{"compound": "VFe4AlSi2", "space_group": "R-3m", "method": "DFT-r2SCAN", "vib. free energy (50 K) [meV atom⁻¹]": 57, "vib. free energy (100 K) [meV atom⁻¹]": 57, "vib. free energy (200 K) [meV atom⁻¹]": 50, "vib. free energy (298 K) [meV atom⁻¹]": 35, "vib. free energy (600 K) [meV atom⁻¹]": -49, "vib. free energy (1000 K) [meV atom⁻¹]": -217}
{"compound": "BiInTe2", "space_group": "R3m", "method": "r2SCAN+rVV10", "vib. free energy (50 K) [meV atom⁻¹]": 11, "vib. free energy (100 K) [meV atom⁻¹]": 0.0, "vib. free energy (200 K) [meV atom⁻¹]": -37, "vib. free energy (298 K) [meV atom⁻¹]": -87, "vib. free energy (600 K) [meV atom⁻¹]": -284, "vib. free energy (1000 K) [meV atom⁻¹]": -606}
{"compound": "orthorhombic Cr1 O7 Sb1 Y2", "space_group": "Imma, No. 74", "method": "r2SCAN+U", "vib. free energy (50 K) [meV atom⁻¹]": 69, "vib. free energy (100 K) [meV atom⁻¹]": 68, "vib. free energy (200 K) [meV atom⁻¹]": 60, "vib. free energy (298 K) [meV atom⁻¹]": 45, "vib. free energy (600 K) [meV atom⁻¹]": -37, "vib. free energy (1000 K) [meV atom⁻¹]": -200}
{"compound": "monoclinic CsC4O2N2H3S", "space_group": "C2/m, No. 12", "method": "DFT-r2SCAN", "vib. free energy (50 K) [meV atom⁻¹]": 164, "vib. free energy (100 K) [meV atom⁻¹]": 161, "vib. free energy (200 K) [meV atom⁻¹]": 151, "vib. free energy (298 K) [meV atom⁻¹]": 137, "vib. free energy (600 K) [meV atom⁻¹]": 69, "vib. free energy (1000 K) [meV atom⁻¹]": -62}